Simulation summary

[PBEsol] TaNb3P4 (space group C2), -3% biaxial strain in the (010) plane: E_strain = 36.40 meV atom⁻¹, average in-plane stress (tensile positive) = -12.73 GPa
[r2SCAN] RuV2WO10 (space group Pmn2_1), +3% biaxial strain in the (001) plane: V/N = 15.7 Å³ per atom
[r2SCAN] ilmenite-type MnNiO3 (remark: not the ground state): harmonic average of the effective mass of holes over crystal directions = 1.731 mₑ, max. atomic spin moment m_s = 3.022 Bohr magnetons; vs experiment: ordered moment = 2.2 μB (for Mn, neutron diffraction)
[PBE+D3(BJ)] Ca2Sb2Te5 (space group P-3m1): harmonic average of the effective mass of holes over crystal directions = 0.189 mₑ
[LDA] YIn4N5 (space group I4/m) (remark: doubtful: it includes the strain energy of another functional's geometry): E_form = -0.45 eV per atom
[PBE] FePd2PtNi4 (space group P4mm), +2.25% uniaxial strain along [001]: net spin moment = 0.82 μ_B/atom
[MEAM (force field)] Fe8Co7Ni (space group P4/mmm), +1% biaxial strain in the (001) plane: V/N = 11.7 Å³ per atom
[PBEsol] InGaAl2N4 (space group P3m1), +1% uniaxial strain along [1-100]: mean ε_trans = -0.251 %